Computed values

Crystal; Space group; System; Functional; Shortest Si-C distance (among the unstrained crystal's neighbours, at the highest stress) [Å]; Longest Si-C distance (among the unstrained crystal's neighbours, at the highest stress) [Å]
silicon carbide; F-43m; under (110)[001] shear, all other stress components relaxed; DFT (r2SCAN); 1.8; 2.22